Simulation summary

Q: What does r2SCAN give for Pb-doped SnO2 (P42/mnm, 6.25% of Sn sites substituted, 1.7×10²¹ cm⁻³) (periodic array of neutral dopants, at the undoped r2SCAN lattice, site symmetry mmm) (remark: not checked against measurements)?
A: The mean bond distance between the lead atom and its first neighbours is 2.137 Å, the shortest bond length around Pb is 2.124 Å, the largest distance from Pb to a nearest neighbor is 2.143 Å, the Pb displacement from the substitutional site is 0.00 Å and the average distance from the original host atom to its nearest neighbors before substitution is 2.064 Å.

Task: estimate the LAK on r2SCAN geometries result for an In atom (neighbours O at 2.04, 2.05, 2.12, 2.22 and 2.30 Å; nearest metal Ga at 2.89 Å; 3.99 Å from the defect) at an O vacancy holding one H (charge 0; as H on metal; the missing O was bonded to 2 In and 1 Ga; nearest metals Ga at 1.8 Å, In at 2.0 Å, In at 3.0 Å, Zn at 3.1 Å and In at 3.8 Å) in amorphous InGaZnO4 with a low mass density of 4.75 g cm⁻³ (remark: not checked against measurements; a learned potential made the glass; the isotropic part lacks core polarization; this form is never the stable one in HSE06).
Answer: isotropic part of the ¹¹⁵In hyperfine tensor -30.2 MHz, ¹¹⁵In hyperfine interaction along the principal axis of weakest coupling -28.3 MHz, ¹¹⁵In A-tensor principal value (middle by absolute value) -30.4 MHz and principal hyperfine parameter Aii of ¹¹⁵In (largest in magnitude) -31.8 MHz

Task: estimate the harmonic transition-state theory on rev-vdW-DF2 result for transfer of the cyclo-C(CHCH3)CHCHCHCH ligand from the Ru adatom of Ru(cyclo-C(CHCH3)CHCHCHCH)* to the Ru(0001) surface (remark: this method missed its lab check on barriers; the barrier may be too low, as DFT didn't follow the whole path).
Answer: log10 of the forward rate constant in s⁻¹ at 200 °C 7.8, log10 of the forward rate constant in s⁻¹ at 300 °C 8.8, log10 of the forward rate constant in s⁻¹ at 400 °C 9.4 and log10(k_rev/s⁻¹) at 300 °C, per site at unit coverages 4.6

Q: What does r2SCAN+rVV10 give for the reaction O-Hf(C5H5)(NMe2)2* + OH → O-Hf(C5H5)(NMe2)(OH)* + NMe2 (ligand's substitution by a radical; following O-H* + HfCp(NMe2)3 → O-Hf(C5H5)(NMe2)2* + HNMe2; the grafted Hf is bonded to one O of the surface) on SiO2(101) surface (α-cristobalite) bearing 4.9 OH/nm² as single silanols (surface supercell of 1.63 nm²)?
A: The bond distance of the new Hf-O bond in the product state is 1.98 Å.

Task: estimate the rev-vdW-DF2//r2SCAN+rVV10 result for the etch step (*N)SiF3 + HCl(g) → *NH + SiClF3(g) (HCl breaking the last Si-N back bond; once the site has reacted with 2 HF) on amorphous Si3N4 terminated with 4.3 F atoms and 4.3 NH groups per nm² (Si site with initial Si-F bond lengths of 1.57, 1.57 and 1.58 Å and Si-N of 1.68 Å, cleavage of the 1.68 Å bond, 1.16 nm² surface cell) (remark: r2SCAN+rVV10 missed its lab check on barriers; its edge-sharing tetrahedra may be unusually reactive; one patch of a glass that a learned potential made; one site of one small amorphous model; the reference surface relaxed to a lower form; the surface is metastable, as it has a lower form).
Answer: E_act (adsorbed reactants → TS) 0.95 eV, TS energy relative to isolated reactants 0.63 eV and activation energy of the reverse reaction starting from the adsorbed products 0.82 eV

Q: What does transition-state theory on r2SCAN+rVV10 give for the reaction [C5H7O2]* + Mo(C6H6)2 → [C5H7O2]Mo(C6H6)* + C6H6 at a full inhibitor layer of acetylacetone (enol) (bound by Hacac → C5H7O2* + ½ H2; 3.4 per nm²) on bare TiN(100) (1.78 nm² cell, gas at 10 Pa) (remark: not checked against measurements; a higher saddle may lie on the way; a spectator ligand has slipped on or left its metal; a structure isn't fully relaxed; an unconfirmed saddle; its electronic state is in doubt; with estimated vibrations)?
A: The lg(r_net / s⁻¹) per site, competing pathways excluded, T = 150 °C is -40.6, the lg(r_net / s⁻¹) per site, competing pathways excluded, T = 250 °C is -32.8 and the lg(r_net / s⁻¹) per site, competing pathways excluded, T = 350 °C is -27.5.

Q: What does PBEsol give for B2 MgAg in Pm-3m (DFT-r2SCAN optimised crystal structure)?
A: The specific Sharvin conductance, (001) plane is 0.798 ×10¹⁵ S/m², the specific Sharvin conductance, (110) plane is 0.805 ×10¹⁵ S/m² and the specific Sharvin conductance, (111) plane is 0.855 ×10¹⁵ S/m².

Q: What does HSE06 on r2SCAN geometries give for an O atom (bonded to 2 In and 1 Zn; 3.10 Å from the defect) at interstitial H (charge +1; as a hydroxyl; nearest metals Ga at 2.4 Å, In at 2.5 Å, Ga at 2.7 Å, Ga at 2.8 Å and In at 3.2 Å) in amorphous oxide with a metal composition of In:Ga:Zn = 2:2:1 (remark: such values missed their lab check; a learned potential made the glass)?
A: The ¹⁷O quadrupolar coupling constant C_Q is 5.88 MHz.